Compound & Case & Method & Remark & Theoretical energy gap change due to doping, between the band edges of host character [eV] \\
\hline
MgZnO2 (Pmc21) with Si on 6.25% of the Zn sites (1.3×10²¹ cm⁻³) & ordered alloy, periodic array of neutral dopants, at the undoped r2SCAN lattice, no spin-orbit coupling & HSE06 on r²SCAN geometries & this method missed its lab check & -0.356 \\
R3m phase of InGaZnO₄ with germanium impurities occupying 4% of the indium lattice sites (4.9×10²⁰ per cm³) & ordered uncharged dopants in a crystal with separate gallium and zinc layers, r2SCAN-optimized lattice of the undoped material, spin-orbit effects ignored & r2SCAN & the same calculation in HSE06 missed its lab check & -0.067 \\
GaAs (F-43m) with Hg on 6.25% of the Ga sites (1.4×10²¹ cm⁻³) & periodic array of neutral dopants, at the undoped r2SCAN lattice, no spin-orbit coupling & TASK on r²SCAN geometries & the same calculation in HSE06 missed its lab check & -0.160 \\
ZnSe (F-43m) with 6.25% of the Zn atoms replaced by Cu (1.4×10²¹ cm⁻³) & periodic neutral impurities, r2SCAN lattice of the undoped host, spin-orbit coupling neglected & r2SCAN & the same calculation in HSE06 missed its lab check & -0.211 \\
GaSb (F-43m) with 6.25% of the Sb atoms replaced by Si (1.1×10²¹ cm⁻³) & neutral dopants in a periodic supercell, lattice constants fixed at the undoped r2SCAN+rVV10 values, without SOC & HSE06 on r²SCAN geometries & this method missed its lab check & -0.031 \\
AlN (P63mc) with Si on 2.78% of the Al sites (1.3×10²¹ cm⁻³) & periodic array of neutral dopants, at the undoped r2SCAN lattice, site symmetry m, no spin-orbit coupling & TASK on r²SCAN geometries & not checked against measurements; another form is close in energy, and other methods may prefer it; other states lie between the host-like edges & -0.012 \\
Ge (Fd-3m) doped with 1.56 at.% substitutional Cd (6.8×10²⁰ cm⁻³) & periodic neutral impurities, r2SCAN lattice of the undoped host, spin-orbit coupling neglected, conduction band minimum taken at the L point & LAK on r²SCAN geometries & the same calculation in HSE06 missed its lab check & -0.237 \\
4H polytype of SiC (P6₃mc) with vanadium substituted for 6.25% of its silicon atoms (3.0×10²¹ dopants per cm³) & periodic array of neutral dopants, site beside 4 C (quasi-cubic), at the undoped r2SCAN lattice, no spin-orbit coupling & r2SCAN & not checked against measurements & 0.099 \\
wurtzite CdS, space group P6₃mc (No. 186), doped with Ga at 2.78% of the Cd sites (5.5×10^20 cm^-3) & neutral dopants in a periodic supercell, lattice constants fixed at the undoped r2SCAN+rVV10 values, without SOC & TASK on r²SCAN geometries & the same calculation in HSE06 missed its lab check & -0.118 \\
2H-phase WSe₂ (P63/mmc) with 2.08% F-for-Se substitution (dopant concentration 6.7×10²⁰ cm⁻³) & bulk layered material, dopants in the neutral charge state, periodically repeated, pristine-host r2SCAN+rVV10 cell, Cs (m) point symmetry at the dopant site, without SOC & r²SCAN on r²SCAN+rVV10 geometries & not checked against measurements; another form is close in energy, and other methods may prefer it; other states lie between the host-like edges & 0.013 \\
7.6×10²⁰ cm⁻³ Pb-doped SiC (polytype 3C, F-43m, Si-site dopant fraction 1.56%) & periodic neutral impurities, r2SCAN lattice of the undoped host, spin-orbit coupling neglected & HSE06 on r²SCAN geometries & this method missed its lab check & -0.016 \\
F-43m SiGe host with oxygen incorporated at 3.12% of the silicon lattice positions (7.3×10²⁰ cm⁻³) & ordered alloy, neutral dopants in a periodic supercell, undoped r2SCAN lattice parameters, 3m site symmetry, without SOC & r2SCAN & not checked against measurements; another form is close in energy, and other methods may prefer it; other states lie between the host-like edges & 0.224 \\
1.4×10²¹ cm⁻³ Si-doped InAlP₂ (P-4m2 host, In-site dopant fraction 12.5%) & ordered alloy phase, periodic dopants in the neutral charge state, undoped r2SCAN lattice vectors, spin-orbit effects omitted & LAK on r²SCAN geometries & the same calculation in HSE06 missed its lab check & -0.090 \\
2H-phase MoTe₂ (P63/mmc) with 2.08% Sb-for-Te substitution (dopant concentration 5.4×10²⁰ cm⁻³) & periodically doped bulk layered solid, neutral dopants, cell held at the pristine r2SCAN+rVV10 size and shape, no spin-orbit interaction & r²SCAN on r²SCAN+rVV10 geometries & the same calculation in HSE06 missed its lab check & -0.053 \\
anatase TiO₂:Sb (I41/amd) with Sb_Ti on 6.25% of Ti sites, 1.8×10²¹ cm⁻³ & periodic neutral impurities, r2SCAN lattice of the undoped host, spin-orbit coupling neglected & HSE06 on r²SCAN geometries & this method missed its lab check & 0.097 \\
2H-MoS2 (P63/mmc) with O on 2.08% of the S sites (7.7×10²⁰ cm⁻³) & bulk layered crystal, periodic array of neutral dopants, at the undoped r2SCAN+rVV10 lattice, no spin-orbit coupling & r²SCAN on r²SCAN+rVV10 geometries & the same calculation in HSE06 missed its lab check; other states lie between the host-like edges & 0.013 \\
crystalline InGaZnO₄ (R3m) at a substitutional Sc doping level of 1.4×10²¹/cm³ (Ga-site fraction 11.1%) & ordered uncharged dopants in a crystal with separate gallium and zinc layers, r2SCAN-optimized lattice of the undoped material, spin-orbit effects ignored & LAK on r²SCAN geometries & the same calculation in HSE06 missed its lab check & 0.124 \\
Ge (Fd-3m) with Mg on 3.12% of the Ge sites (1.4×10²¹ cm⁻³) & periodic array of neutral dopants, at the undoped r2SCAN lattice, no spin-orbit coupling, conduction band edge taken at L & LAK on r²SCAN geometries & the same calculation in HSE06 missed its lab check & -0.214 \\